{"formula": "Rh2Si on ZnSe(110)", "xc": "r2SCAN meta-GGA", "γ_int [J/m^2]": 1.33}